Simulation summary

Within SevenNet-l3i5 (machine-learned potential), rutile vanadium dioxide (space group P4_2/mnm) (input structure in space group P21/c) (remark: doubtful: it relaxed to a cell whose proportions differ from the given one's by over 8%) is found to have an energy relative to the I4/mmm phase of -47.87 meV/atom.
beta-quartz silicon dioxide was studied in DFT (r2SCAN) (remark: doubtful: it includes the strain energy of another functional's geometry), where its energy relative to the I4/mmm phase equals -8.59 meV/atom.
tetragonal NaAgO (space group I4/mmm) (input structure in space group I-4m2) was studied in LAK, where its energy relative to the I4/mmm phase equals 0.00 meV/atom.
CsAgO (space group I4/mmm) (started as I-4m2) was studied in LAK (remark: doubtful: it includes the strain energy of another functional's geometry), where its energy relative to the I4/mmm phase equals 0.01 meV/atom.
Within MACE-MPA-0 (machine-learned potential), CuO (space group P63mc) (remark: doubtful: it includes the strain energy of another functional's geometry) is found to have an energy relative to the I4/mmm phase of -9.59 meV/atom.
Within PBE+D3, alpha-calcium (remark: doubtful: it includes the strain energy of another functional's geometry) is found to have an energy relative to the I4/mmm phase of -6.08 meV/atom.
Within MACE-MPA-0 (machine-learned potential), orthorhombic barium peroxide (BaO2) (space group Cmmm) (remark: doubtful: it relaxed to a cell whose proportions differ from the given one's by over 8%) is found to have an energy relative to the I4/mmm phase of 143.9 meV/atom.
orthorhombic tantala (Ta2O5) (space group Cmmm) was studied in vdW-DF2, where its energy relative to the I4/mmm phase equals -146.2 meV/atom.
orthorhombic niobium(V) oxide (Nb2O5) (space group Pmmn) was studied in DFT (PBEsol), where its energy relative to the I4/mmm phase equals -136.3 meV/atom.